{"compound": "HgBeS2 (mercury beryllium sulfide)", "space_group": "P3m1", "method": "LDA", "remark": "doubtful", "c44 [GPa]": 21.73}
{"compound": "WMo3S4Se4", "space_group": "Pm", "method": "HSE06@PBE", "theoretical bandgap [eV]": 1.31}